Computed values

| Crystal | Symmetry | Case | Method | Remark | Ionization potential [eV] |
|---|---|---|---|---|---|
| Hf₂S₅TeZr | Cm, #8 | nanosheet, 1-layer-thick film | PBE+D3(BJ) | doubtful | 5.11 |
| GaSe | - | neutral selenium vacancy (VSe) in a sheet, 36 atoms/cell | GGA-PBEsol | - | 5.53 |
| ordered GaAs₀.₂Sb₀.₈(1 0 0) slab | I-4m2, #119 | slab thickness = 8.7 Å | revPBE | - | 4.38 |
| GeN₂OSi(0 0 1) slab | P2₁, #4 | slab thickness = 14.4 Å | revPBE | - | 6.18 |
| Ga2Al2P3As | Cm | (010) surface, 5.9 Å film | r²SCAN | - | 5.70 |
| Bi₄GeSnTe₈ | C2/m, #12 | nanosheet, 2-layer slab | rev-vdW-DF2 | - | 5.09 |
| AlGaInP₃(11-20) slab | P3m1, #156 | slab thickness = 5.9 Å | HSE | - | 5.89 |
| S₂Zr | - | neutral sulfur antisite on the zirconium site (SZr) in a sheet, 36 atoms/cell | GGA-PBEsol | doubtful | 6.38 |